Computed values

crystal, symmetry, system, functional, remark, electron work function [eV]
Hf3NbCN2, Imm2, "(010) surface, 6.8 Å film", r2SCAN+SOC, -, 2.99
Co₃AuSn₂ (101̄0), P3̄m1, 14.9 Å film, HSE, -, 4.30
CaCuO2, Cmmm, "(110) surface, 8.1 Å film", AM05, -, 5.60
Au₂Ag₆Sb (010), Immm, 4.3 Å film, HSE, doubtful, 3.98
IrAl₃ (010), Cmcm, 9.5 Å film, HSE, doubtful, 4.56
Hf₂NbMoC₄ (112̄0), R3m, 6.4 Å film, r2SCAN+D3(BJ)+SOC, -, 3.65
NbSn2, I4/mmm, "(100) surface, 3.6 Å film", HSEsol, -, 4.40
HfZr2Cu, P4/mmm, "(110) surface, 8.9 Å film", mBEEF, -, 3.80
RhCo (100), I4₁/amd, 7.2 Å film, LDA, -, 4.95
Sc₂Ir₆B (111), Fm3̄m, 18.4 Å film, HSE, -, 5.25
PtHg (110), P4/mmm, 8.4 Å film, SG4, doubtful, 4.66
MgPd5Ag4, P4/mmm, "(110) surface, 6.7 Å film", GGA-PBEsol, "doubtful: the cells may differ in a second way, such as a distortion that only some of them made, so their differences needn't come from the stated change", 4.86
La₂Pd₂Sn, -, "(100)-oriented film, about 12 Å thick (on the ordered crystal's own axes), with Lu for the outermost La", rev-vdW-DF2, -, 3.45
VCr₂Pt₈ (001), Immm, 17.3 Å film, vdW-DF2, -, 5.27
ZrV₂Ru₃ (110), P4/mmm, 8.4 Å film, mBEEF, -, 4.43
ZrCoSi (010), Pnma, 3.8 Å film, LDA, -, 4.33
Fe₂Co₂Ge (0001), R3̄m, 4.1 Å film, r²SCAN, -, 3.97
MgYSn₂ (100), I4/mmm, 4.5 Å film, LDA, doubtful, 3.04
PdNiTe (010), Pnma, 5.6 Å film, r²SCAN, -, 4.66
WReS₃Se, Cm, "isolated sheet, 2 layers", MS-PBEl, doubtful, 3.90
Zr₆PdIn (100), I4/mmm, 11.0 Å film, WC, -, 3.22
SrLa₂ (101̄0), P3̄m1, 13.1 Å film, r²SCAN, -, 2.75
WAs₂ (010), C2/m, 4.9 Å film, LDA, -, 4.91
OsO₂Cl₂, -, isolated sheet, LDA, -, 7.12